DFT results

[r2SCAN on r2SCAN+rVV10 geometries] HfO2(-111) (monoclinic, fluorinated, F coverage 18.3 nm⁻²), surface F atom (bonded to Hf; 0.5 Å below the adsorbate-free surface's top heavy atom) beside intact adsorbed MeOH, coverage 0.76 per nm² (remark: the surface is metastable, as it has a lower form; a bond of the surface opens): net Bader charge of the fluorine atom in the ground state = -0.68 e, final-state partial charge on F from Bader analysis, including the charge of the core hole = 0.05 e